La2Cr2B3 (Cmm2, no. 35)
functional: DFT (r2SCAN)
enthalpy of formation: -0.19 eV/atom

R-niobium(V) oxide, spin-restricted
functional: r2SCAN+rVV10
enthalpy of formation: -2.90 eV/atom
measured: Nb2O5 (phase not stated): formation enthalpy = -462.96 kcal/mol (298 K)

Cu2ZnSnO4 (Cmcm, no. 63)
functional: r2SCAN+rVV10
enthalpy of formation: -1.26 eV/atom

Ga(CO3)F (Pna21, no. 33)
functional: r2SCAN+rVV10
enthalpy of formation: -1.93 eV/atom

Ag2BiXeF11 (C2/c)
functional: r2SCAN+rVV10
enthalpy of formation: -1.47 eV/atom

lithium thiogermanate (Pnma, no. 62)
functional: r2SCANh
enthalpy of formation: -1.23 eV/atom

Mg3FeInN4 (P1)
functional: DFT (r2SCAN)
enthalpy of formation: -0.57 eV/atom

MgZnGa2O5 (P2/m), no spin
functional: r2SCAN+U
enthalpy of formation: -2.27 eV/atom

Be7C2N2 (I4/mmm, no. 139)
functional: DFT (r2SCAN)
enthalpy of formation: -0.65 eV/atom

CaMnTiN3 (Cmcm)
functional: DFT (r2SCAN)
enthalpy of formation: -1.06 eV/atom

HgNbSe3 (P4/nmm, no. 129)
functional: r2SCAN+rVV10
enthalpy of formation: -0.43 eV/atom

GeSi2N4 (I-42d, no. 122)
functional: DFT (r2SCAN)
enthalpy of formation: -0.83 eV/atom